N12 gives a gallium dopant on an aluminum site (13-fold site) in phi-Mn3Al10 (1 in 20) a density of electronic states g(E) within roughly 0.4 eV on either side of the Fermi level of 0.547 states/eV per atom, a spin polarization P close to the Fermi level of 7.34 %, a M_tot per cell of 5.37 μ_B and a largest on-site spin moment of 1.102 μ_B.